Cd<sub>2</sub>Hg<sub>3</sub>ZnSe<sub>3</sub>Te<sub>3</sub> [Cm, no. 8]; AM05 (remark: doubtful: it includes the strain energy of another functional's geometry); formation energy referenced to the Cm phases of Cd<sub>5</sub>ZnSe<sub>3</sub>Te<sub>3</sub> and Hg<sub>5</sub>ZnSe<sub>3</sub>Te<sub>3</sub> -3.327 meV atom⁻¹